First-principles data

Compound & Symmetry & Case & Method & Remark & Result \\
\hline
Mg3AsP & P3m1 & (1+1) SL & MACE-MPA-0 (machine-learned potential) & - & highest Γ-point phonon frequency of the simulation cell 309.1 cm^-1 \\
MoSeTe & P-6m2 & - & PBE+D3(BJ) & - & highest Γ-point phonon frequency of the simulation cell 336.3 cm^-1; directionally averaged hole effective mass (harmonic mean) 0.783 mₑ; polycrystalline shear modulus in the Voigt-Reuss-Hill approximation 41.51 GPa; Young's modulus (Voigt–Reuss–Hill average) 98.76 GPa; second-order elastic constant C11 161.4 GPa; second-order elastic constant C12 35.54 GPa \\
Cs2Ta2Se3S3 & P3m1 & (1+1) SL & DFT-PBEsol & - & highest Γ-point phonon frequency of the simulation cell 402.9 cm^-1 \\
HfTiO4 (hafnium titanate) & I-4m2 & (1+1) SL & DFT-PBE & - & highest Γ-point phonon frequency of the simulation cell 660.5 cm^-1 \\
CsSnClBr2 & Pmmm & - & SevenNet-l3i5 (machine-learned potential) & - & highest Γ-point phonon frequency of the simulation cell 117.3 cm^-1 \\
La2Y2SbBi3 & P4/mmm & (1+1) SL & DFT-PBE & - & highest Γ-point phonon frequency of the simulation cell 142.5 cm^-1 \\
In3PAs2 & Imm2 & - & PBE+D3 & - & highest Γ-point phonon frequency of the simulation cell 304.0 cm^-1 \\
SbAsS2I2 & Pmc21 & (2+2) SL & PET-OMat-S+D3(BJ) (machine-learned potential) & - & highest Γ-point phonon frequency of the simulation cell 353.8 cm^-1 \\
ZnSnO2 & P4mm & 1 + 1 superlattice & PBE+D3(BJ) & - & highest Γ-point phonon frequency of the simulation cell 517.9 cm^-1 \\
KLiTaNbO6 & R3 & (1+1) SL & SevenNet-l3i5 (machine-learned potential) & doubtful & highest Γ-point phonon frequency of the simulation cell 902.3 cm^-1 \\
Ta2CuAgS4 & P3m1 & (1+1) SL & MACE-MPA-0 (machine-learned potential) & - & highest Γ-point phonon frequency of the simulation cell 417.1 cm^-1 \\
WMoNi6 & P-6m2 & - & EAM (force field) & - & highest Γ-point phonon frequency of the simulation cell 294.0 cm^-1 \\
Pt3PdSi2Ge2 & Pm & 1 + 1 superlattice & PET-OMat-S (machine-learned potential) & - & highest Γ-point phonon frequency of the simulation cell 356.3 cm^-1 \\
LaYAl2O6 & R32 & (1+1) SL & SevenNet-0 (machine-learned potential) & - & highest Γ-point phonon frequency of the simulation cell 728.3 cm^-1 \\
Mg2Cu4SnSi & P-6m2 & (1+1) SL & MACE-MPA-0 (machine-learned potential) & - & highest Γ-point phonon frequency of the simulation cell 294.2 cm^-1 \\
NaAsSe2 & Cm & - & DFT-PBEsol & - & highest Γ-point phonon frequency of the simulation cell 285.0 cm^-1 \\
Cr4CN3 & Cmmm & - & MACE-MPA-0 (machine-learned potential) & not the ground state & highest Γ-point phonon frequency of the simulation cell 555.4 cm^-1 \\
SnMgSi2N4 & Cm & - & PET-OMAD-S (machine-learned potential) & - & highest Γ-point phonon frequency of the simulation cell 966.5 cm^-1 \\
CuRuRhNiAl4 & Pmm2 & (1+1) SL & PET-OMat-S (machine-learned potential) & - & highest Γ-point phonon frequency of the simulation cell 358.9 cm^-1 \\
In2Ga2P2SbAs & P3m1 & (1+1) SL & DFT-PBE & - & highest Γ-point phonon frequency of the simulation cell 332.9 cm^-1 \\
SrScSi4 & I-4m2 & - & SevenNet-l3i5 (machine-learned potential) & - & highest Γ-point phonon frequency of the simulation cell 462.2 cm^-1 \\
Cs2CdPbBr3Cl3 & R3m & (1+1) SL & PET-OMAD-S (machine-learned potential) & - & highest Γ-point phonon frequency of the simulation cell 243.1 cm^-1 \\
MoWS2Se2 & P-6m2 & (1+1) SL & PBE+D3(BJ) & - & highest Γ-point phonon frequency of the simulation cell 455.4 cm^-1; directionally averaged hole effective mass (harmonic mean) 0.750 mₑ; polycrystalline shear modulus in the Voigt-Reuss-Hill approximation 46.41 GPa; Young's modulus (Voigt–Reuss–Hill average) 111.0 GPa; second-order elastic constant C11 218.6 GPa; second-order elastic constant C12 45.44 GPa \\
NbMoTiVSi4 & Pmm2 & (1+1) SL & MACE-MPA-0 (machine-learned potential) & - & highest Γ-point phonon frequency of the simulation cell 303.5 cm^-1 \\